[r²SCAN+rVV10 with HSE06 band edges] Pd₃Rb₂Se₄ (Fddd, No. 70), palladium self-interstitial (remark: further charges may be stable): charge-state transition level (0/+) referenced to the VBM = 0.18 eV, charge-state transition level (0/+) under the CBM = 1.45 eV